First-principles data

α-AlF3(01-12) at its sixfold site, reaction Al(acac)* + F* + Sn(acac)2(g) → Al(acac)2* + SnF(acac)(g) at a top Al atom (originally bonded to 6 F), 1.92 nm² cell by ωB97M-V//r²SCAN+rVV10 (remark: not checked against measurements; a state may be metastable) => reaction energy of ligand uptake -0.40 eV